{"formula": "a-SiO2/a-InGaZnO4 interface with a nearby oxygen vacancy", "case": "2.2 Å into the amorphous InGaZnO4 from interface 1, total charge 0, reaction: the O vacancy + H2 → 2 H on its cations", "xc": "HSE06 + transition-state theory with a kT/h prefactor", "remark": "one path at one site in one model; may include a change elsewhere in the stack; not checked against measurements", "common logarithm of the forward rate coefficient in s⁻¹, with zero-point correction, at 125 °C": 5.0, "common logarithm of the forward rate coefficient in s⁻¹, with zero-point correction, at 400 °C": 8.4, "log10 of the ZPE-corrected reverse rate constant in s⁻¹ at 125 °C": 4.0, "log10 of the ZPE-corrected reverse rate constant in s⁻¹ at 400 °C": 7.9}
{"formula": "a C dangling bond (backed by three Si) near the interface of SiO2 on the polar faces of 4H-SiC", "case": "0.8 Å into the 4H-SiC from interface 2, the C face, (000-1), of 4H-SiC against SiO2, total charge 0, reaction: C• + HF → C-F + H", "xc": "HISS + transition-state theory with a kT/h prefactor", "remark": "one path at one site in one model; not checked against measurements", "common logarithm of the forward rate coefficient in s⁻¹, with zero-point correction, at 125 °C": -20.8, "common logarithm of the forward rate coefficient in s⁻¹, with zero-point correction, at 400 °C": -6.8, "log10 of the ZPE-corrected reverse rate constant in s⁻¹ at 125 °C": -3.5, "log10 of the ZPE-corrected reverse rate constant in s⁻¹ at 400 °C": 3.5}
{"formula": "a Si dangling bond (backed by two Ge and one O) near the interface of HfO2/SiO2 on Si0.75Ge0.25(001) strained to Si", "case": "0.4 Å into the Si0.75Ge0.25 from interface 4, the lower (001) face of Si0.75Ge0.25 against SiO2, total charge +1, reaction: Si-H + H in a bond of the channel → bare Si + H2", "xc": "HSE06 + transition-state theory with a kT/h prefactor", "remark": "one path at one site in one model; this method missed its lab check", "common logarithm of the forward rate coefficient in s⁻¹, with zero-point correction, at 125 °C": -1.9, "common logarithm of the forward rate coefficient in s⁻¹, with zero-point correction, at 400 °C": 4.4, "log10 of the ZPE-corrected reverse rate constant in s⁻¹ at 125 °C": 3.0, "log10 of the ZPE-corrected reverse rate constant in s⁻¹ at 400 °C": 7.3}
{"formula": "Si dangling bond (three O back bonds) near the SiO2/Si(001) interface (model 2)", "case": "2.6 Å into the amorphous SiO2 from interface 1, total charge 0, reaction: among the atoms of Si• + HCl, a step that breaks H-Cl and Si-H and forms Si-H and Si-Cl", "xc": "LC-ωPBE + transition-state theory with a kT/h prefactor", "remark": "one path at one site in one model; a more direct path may be much lower; the dangling bond's spin starts on another atom; not checked against measurements", "common logarithm of the forward rate coefficient in s⁻¹, with zero-point correction, at 125 °C": -1.0, "common logarithm of the forward rate coefficient in s⁻¹, with zero-point correction, at 400 °C": 4.9, "log10 of the ZPE-corrected reverse rate constant in s⁻¹ at 125 °C": -0.8, "log10 of the ZPE-corrected reverse rate constant in s⁻¹ at 400 °C": 5.0}